ωB97X-D3(BJ) predicts that an intermediate of the gas-phase reaction Hf(CH3O)(MeCp)2(CH3) + HOSiH2OSiH2OH → Hf(OSiH2OSiH2OH)(CH3O)(MeCp)2 + CH4 (singlet, whose only reacting bonds are the old H-O and the new H-C, off the path; path: direct proton transfer from the second OH; second reactant: a molecular model of a pair of neighbouring silanols; surface modeled: silica) has a Hf–C distance (bond broken in the reaction) of 4.48 angstrom, a Hf-C Mayer bond order (bond broken by the reaction) of 0.02, a H-O distance (shorter bond that the reaction breaks) of 0.98 Å, a H-O Mayer bond order (shorter bond that the reaction breaks) of 0.87, a H-O distance (longer bond that the reaction breaks) of 2.69 Å and a H-O Mayer bond order (longer bond that the reaction breaks) of 0.00.